Simulation summary

Compound  Case  Functional  Remark  Core-electron binding energy shift ΔCEBE of O 1s from the O mean in the defect-free film [eV]
underdense amorphous InGaZnO4 of density 5.24 g/cm³  O atom (neighbours Ga at 1.87 Å (which has 4 O), Zn at 1.89 Å (3 O), Zn at 2.06 Å (4 O), Zn at 2.12 Å (4 O); 3.26 Å from the defect) at an O vacancy (charge +2; the missing O was bonded to 2 Ga and 2 Zn; nearest metals Zn at 1.8 Å, Zn at 2.5 Å, Ga at 2.5 Å, Ga at 2.6 Å and Zn at 3.5 Å)  HSE06 ΔSCF on r2SCAN geometries  not checked against measurements; a learned potential made the glass; includes a lasting rearrangement of the glass; without the cell's charged background, about 0.2 eV higher per unit of positive charge  0.04